DFT results

B3LYP-D4/C-PCM with 12 explicit outer waters predicts that the monocation [Co(C₂H₇NO)(OH)(H₂O)₃]⁺ in water solution (octahedral, quartet, ligand bound by 1 alcohol OH and 1 amine N, protonated at coordinated alcohol O; ligand, in any protonation state: ethanolamine) has a Co–N(ligand amine) distance (mean) of 2.137 Å, a mean bond length from Co to the ligand's alcohol OH of 2.220 Å, a mean bond length ⟨Co–OH⟩ of 2.043 Å, a mean Co–O(water) bond distance of 2.173 Å, a hydrogen-bond number NHB (donor: solute, acceptor: outer waters) of 7 and a hydrogen-bond number NHB (donor: outer waters, acceptor: solute) of 5.

B3LYP-D4/C-PCM with 12 explicit outer waters gives aqueous [Co(C2H8N2)2(H2O)2]²⁺ (octahedral, quartet, ligand bound by 4 amine N; ligand, in any protonation state: ethylenediamine) a Co–N(ligand amine) distance (mean) of 2.171 Å, a mean Co–O(water) bond distance of 2.189 Å, a hydrogen-bond number NHB (donor: solute, acceptor: outer waters) of 6 and a hydrogen-bond number NHB (donor: outer waters, acceptor: solute) of 2.